| formula | space group | system | theory | remark | result |
|---|---|---|---|---|---|
| WAl5 (10-11) | P6_322, #182 | outer planes as cut: Al/Al/Al/W at depths of 0.0/0.3/0.7/1.0 Å | RPBE//rev-vdW-DF2 | not checked against measurements; the surface reconstructs far from this termination | E_surf (at mid-range chemical potentials) 1.53 J m-2 |
| one Au atom on free-standing pristine monolayer 1T-PtS2 | - | - | RPBE on r²SCAN+rVV10 geometries | the same calculation in r2SCAN+rVV10 missed its lab check | binding energy at the most stable site, relative to the free atom (positive = bound) 0.51 eV; transition-state energy relative to the isolated atom, for passage through the sheet 1.94 eV |
| Na + Nb system (two neutral atoms in free space) | - | lowest-energy state found, zero impact parameter, as a function of c.m. collision energy | scalar-relativistic ωB97M-V | not checked against measurements | closest-approach distance at 1000 eV 0.4866 angstrom; closest-approach distance at 3000 eV 0.3177 angstrom |
| β-phase Ga2O3 (C2/m) at a doping level of 1.6×10²¹ cm⁻³ (Sn substituting for 4.17% of the Ga atoms) | - | charge-neutral periodic doping, site bonded to 6 oxygen atoms, cell fixed to the undoped r2SCAN lattice, dopant site symmetry m, no spin-orbit interaction | TASK on r²SCAN geometries | the same calculation in HSE06 missed its lab check | calculated bandgap shift upon doping, measured between the host-like band edges -0.142 eV |
| NiAl(110) (clean surface) | - | Mo atom (bonded to 5 Cl, and to Ni of the surface) of intact adsorbed MoCl5, coverage = 1.08/nm2 | PBEsol ΔSCF on r²SCAN+rVV10 geometries | not checked against measurements; may be in another magnetic state; about the mean of a spin-split line; less sure for a transition metal in a compound | vacuum-referenced Mo 3d5/2 binding-energy shift from Mo bonded to 6 C in gas-phase molybdenum hexacarbonyl (using the adsorbate-free surface's work function) -1.97 eV |
| α-quartz SiO2 | - | complex of sulfur substituting for oxygen and an interstitial hydrogen atom, charge +1, C1 symmetry, local vibrational mode: the highest of 2, mainly a stretch of S-H | DFT-r2SCAN | rough, as the stretch pulls hard on its neighbours | harmonic frequency shift on replacing the defect's hydrogen with deuterium -681.3 1/cm; harmonic frequency ratio r = ω(H)/ω(D) for deuterium substitution of the defect's hydrogen 1.390; harmonic frequency shift Δω for ³⁴S substituting for one ³²S at a distance of 1.36 Å from the defect's hydrogen -2.2 1/cm |
| aqueous half-reaction [Cu(NH3)4(H2O)]²⁺ + e⁻ ⇌ [Cu(NH3)4]⁺ + H2O | - | - | PBE0-D3(BJ)/SMD//B3LYP-D4 with 12 explicit outer waters | the method's mean absolute error on like measurements is 0.19 V | standard reduction potential vs. SHE -0.16 V |
| Mo(110) with one threefold-site O atom per two top-layer Mo atoms (2×1 periodicity) | - | Si atom (in SiH3; bonded to 3 H, and to O of the surface) of reacted SiH4 (split into SiH3 (on O) and H (on Mo)), coverage = 0.89/nm2 | RPBE ΔSCF on r²SCAN+rVV10 geometries | not checked against measurements; other products may be lower | Si 2p3/2 BE shift from Si with 4 bonded H neighbors in SiH4 vapor (WF of the adsorbate-free surface added) -0.85 eV |